Calculated properties

Q: What does rev-vdW-DF2 give for CH3NCCH2* on Al-terminated Ni2Al3(10-11) (remark: this method missed its lab check on binding energies)?
A: The harmonic free energy of adsorption at 10 Pa (200 °C) is -1.74 eV, the harmonic free energy of adsorption at 10 Pa (300 °C) is -1.44 eV and the harmonic free energy of adsorption at 10 Pa (400 °C) is -1.15 eV.

Q: What does r2SCAN+rVV10//rev-vdW-DF2 give for CH3CH(CH3)CH3* on Al-terminated NiAl(100) (remark: the same calculation in rev-vdW-DF2 missed its lab check on binding energies)?
A: The harmonic free energy of adsorption at 10 Pa (200 °C) is 0.69 eV, the harmonic free energy of adsorption at 10 Pa (300 °C) is 0.90 eV and the harmonic free energy of adsorption at 10 Pa (400 °C) is 1.12 eV.

Q: What does rev-vdW-DF2 give for Al(CH3CH(CH2)CH3)Cl2 adsorbed on Al/Cu-terminated η2-CuAl(001) (axes b < c < a) (remark: this method missed its lab check on binding energies)?
A: The harmonic free energy of adsorption at 10 Pa (200 °C) is -0.82 eV, the harmonic free energy of adsorption at 10 Pa (300 °C) is -0.54 eV and the harmonic free energy of adsorption at 10 Pa (400 °C) is -0.26 eV.

Q: What does optB88-vdW//rev-vdW-DF2 give for RhCl(PF3)2 adsorbed on Rh(100) (remark: the same calculation in rev-vdW-DF2 missed its lab check on binding energies; a bond is so stretched that an adsorbate may be little more than its pieces; some starts fell apart, so it may be short-lived)?
A: The harmonic free energy of adsorption at 10 Pa (200 °C) is -2.65 eV, the harmonic free energy of adsorption at 10 Pa (300 °C) is -2.38 eV and the harmonic free energy of adsorption at 10 Pa (400 °C) is -2.11 eV.

Task: estimate the r2SCAN+rVV10//rev-vdW-DF2 result for Al(N(CH3)2)I2 adsorbed on Al-terminated D023-ZrAl3(110) (remark: the same calculation in rev-vdW-DF2 missed its lab check on binding energies; some starts fell apart, so it may be short-lived).
Answer: harmonic free energy of adsorption at 10 Pa (200 °C) -1.48 eV, harmonic free energy of adsorption at 10 Pa (300 °C) -1.18 eV and harmonic free energy of adsorption at 10 Pa (400 °C) -0.89 eV

Task: estimate the r2SCAN+rVV10//rev-vdW-DF2 result for CH2CHCCH adsorbed on Si/Ti-terminated C54-TiSi2(131) (axes a < b < c) (remark: the same calculation in rev-vdW-DF2 missed its lab check on binding energies).
Answer: harmonic free energy of adsorption at 10 Pa (200 °C) -2.30 eV, harmonic free energy of adsorption at 10 Pa (300 °C) -2.00 eV and harmonic free energy of adsorption at 10 Pa (400 °C) -1.70 eV

Q: What does RPBE//rev-vdW-DF2 give for Cu(dmap)2 adsorbed on Al/Cu-terminated θ-CuAl2(101) (dmap: 1-dimethylamino-2-propoxide) (remark: the same calculation in rev-vdW-DF2 missed its lab check on binding energies; a bond is so stretched that an adsorbate may be little more than its pieces; some starts fell apart, so it may be short-lived)?
A: The harmonic free energy of adsorption at 10 Pa (200 °C) is -0.92 eV, the harmonic free energy of adsorption at 10 Pa (300 °C) is -0.63 eV and the harmonic free energy of adsorption at 10 Pa (400 °C) is -0.35 eV.

Task: estimate the rev-vdW-DF2 result for 1,3-cyclohexadiene on the Ir(100) surface (chd: 1,3-cyclohexadiene) (remark: this method missed its lab check on binding energies).
Answer: harmonic free energy of adsorption at 10 Pa (200 °C) -1.60 eV, harmonic free energy of adsorption at 10 Pa (300 °C) -1.31 eV and harmonic free energy of adsorption at 10 Pa (400 °C) -1.02 eV